With HSE06 on r2SCAN geometries, we obtain for an O atom (neighbours Ga at 1.86 Å (which has 3 O), Zn at 1.87 Å (4 O), In at 2.06 Å (6 O); 2.84 Å from the defect) at an O vacancy (charge 0; the missing O was bonded to 1 In, 1 Ga and 1 Zn; nearest metals Ga at 1.4 Å, Zn at 1.8 Å, In at 2.2 Å, Zn at 3.0 Å and In at 3.5 Å) in low-density amorphous InGaZnO4 (5.24 g/cm³) (remark: such values missed their lab check; a learned potential made the glass) a C_Q(¹⁷O) of 5.56 MHz and a quadrupolar asymmetry parameter ηQ of 0.43.